Simulation summary

Formula & Space group & Functional & Formation enthalpy [eV/atom] \\
\hline
GeSb$_3$ & R$\bar{3}$m & DFT (LDA) & 0.10 \\